Computed values

* MnAl (Pm-3m), tin substituting for manganese (SnMn), 1 in 16: GGA-PBEsol energy of substitution 2.27 eV
* In4GaAlP6 (P3m1), neutral phosphorus-site vacancy (VP) (site 4 of 6), 48-atom cell, from the pure elements: MS-B86bl (remark: doubtful: it includes the strain energy of another functional's geometry) E_form 3.19 eV
* ordered SnS0.5Se1.5 (Cm), two-dimensional structure, 2 layers: HISS calculated smallest direct gap 1.859 eV
* Pd3Cu5 (Cmmm), neutral Cu vacancy (site 2 of 3), 32-atom cell: r²SCAN+D3(BJ) DOS near EF (about ±0.4 eV) 0.491 states/eV per atom
* Ba4GeTeI2 (P2/m), neutral barium-site vacancy (VBa) (next to 2 Ge, 3 I and 1 Te), 32-atom cell: r2SCAN meta-GGA M_tot per cell 2 μB, largest on-site spin moment 0.457 μB
* RuPt (P-6m2): r2SCAN meta-GGA DOS near EF (about ±0.4 eV) 1.341 states/eV per atom
* Sc4Ir2Rh (R-3m), (0001) surface, 14.6 Å film: PET-OMat-S (machine-learned potential) E_surf 0.98 J/m^2
* Y2SbTe (P4/mmm), (110) surface, 18.3 Å film: GGA-PBEsol (remark: doubtful) DOS near EF (about ±0.2 eV) 0.353 states/eV per atom
* V8Sn (I4/mmm), (101) slab, 5.8 Å film: HISS (remark: doubtful: it includes the strain energy of another functional's geometry) E_surf 2.29 J/m^2
* ZrNbTe4 (P-3m1), neutral Te-on-Nb antisite, 24-atom cell, from the pure elements: HSE06+D3(BJ) (remark: doubtful: it includes the strain energy of another functional's geometry) E_form 2.45 eV
* Rh3Cu7 (C2/m): WC calculated band gap 0.00 eV
* Cs2RbFeF6 (Fm-3m), (110) slab, 13.0 Å film: GGA-PBEsol ionisation energy 5.05 eV